{"compound": "conversion of the ring substituent C(CH3)2 to C(CH2)(CH3) in adsorbed cyclo[C(C(CH3)2)CH(O)CHC(CH2)CHCH], with release of H* onto Ru(0001)", "method": "r²SCAN+rVV10//rev-vdW-DF2", "remark": "the same calculation in rev-vdW-DF2 missed its lab check; the top lies below the separated reactants or products", "Ea from the adsorbed reactant [eV]": -0.09}